r2SCAN run on CuNaS3Zr(011) surface [Cmcm] finished: surface energy = 0.45 J/m2
r2SCAN+rVV10 run on Ta3W2(112) surface [I4/mmm] finished: surface energy = 3.50 J/m2
r2SCAN+rVV10 run on Cs2HgTe(210) surface [Fm-3m] (remark: perhaps lowered by a distortion) finished: surface energy = 0.31 J/m2
HSE06 run on AgBi2Se3Cl [P21/m] finished: calculated least direct gap = 1.65 eV
r2SCAN+rVV10 run on CuP3Si2(010) surface [Cc] finished: ionization energy = 4.98 eV
r2SCAN run on B4GdHf [P6/mmm] finished: net magnetic moment = 0.00 μB/atom
r2SCAN+rVV10 run on CdIn2P4Sn [I-42m] finished: formation energy = -0.26 eV/atom
r2SCAN+U run on FeO4RhZn [Imma] finished: formation energy = -1.48 eV/atom
HSE06+D3 run on InSe [I4/mmm] finished: calculated least direct gap = 1.57 eV, calculated band gap with spin-orbit coupling = 0.10 eV, density = 6.79 g/cm³, energy above competing phases = 22 meV/atom; vs observed: InSe (hexagonal layered): smallest direct gap = 1.4 eV; InSe (phase not stated): band gap = 1.2 eV (direct, bulk), density = 5560 kg/m³
r2SCAN run on Al7Cu4 [I4/mmm] finished: volume = 14.0 Å³/atom
HSE06 run on InLiO2 [I41/amd] finished: volume = 10.9 Å³/atom
r2SCAN+U run on GeO4Zn2 [Imma] finished: net magnetic moment = 0.00 μB/atom